With r2SCAN+U, we obtain for BaDy2CoO5 (Immm) (remark: 4f levels left out) a calculated least direct gap of 2.38 eV. With HSE06 hybrid DFT, we obtain for CH3N5 (P212121) a calculated least direct gap of 5.00 eV and a calculated band gap with spin-orbit coupling of 4.94 eV. Calculations on ScTlFr₂Br₆ (No. 225) with HSE06 hybrid DFT yield a calculated least direct gap of 3.96 eV, a calculated band gap with spin-orbit coupling of 3.83 eV and a calculated least direct gap with spin-orbit coupling of 3.83 eV. With r2SCAN+U, we obtain for NpRbCs₂Br₆ (No. 14) a calculated least direct gap of 2.86 eV and a calculated band gap with spin-orbit coupling of 2.72 eV. With r2SCAN meta-GGA, we obtain for TiTh₂N₄ (No. 64) a calculated least direct gap of 0.58 eV and a calculated band gap with spin-orbit coupling of 0.51 eV. With HSE06 hybrid DFT, we obtain for C10H9CuN3O6PV (P-1) a calculated least direct gap of 2.85 eV. Calculations on GaIn₂YS₆ (No. 15) with r2SCAN+rVV10 yield a calculated least direct gap of 2.20 eV. With HSE06 hybrid DFT, we obtain for atacamite-type Cd₂O₃H₃Cl a calculated least direct gap of 3.77 eV and a calculated band gap with spin-orbit coupling of 3.76 eV. With HSE06 hybrid DFT, we obtain for TcKRbF₆ (No. 163) a calculated least direct gap of 5.81 eV. With HSE06 hybrid DFT, we obtain for ZnCuKF₆ (No. 74) a calculated least direct gap of 2.71 eV. With HSE06 hybrid DFT, we obtain for La₃O₇As (No. 12) a calculated least direct gap of 5.34 eV and a calculated band gap with spin-orbit coupling of 5.34 eV. With HSE06 hybrid DFT, we obtain for TcSr₃H₇ (No. 194) a calculated least direct gap of 2.07 eV and a calculated band gap with spin-orbit coupling of 1.93 eV.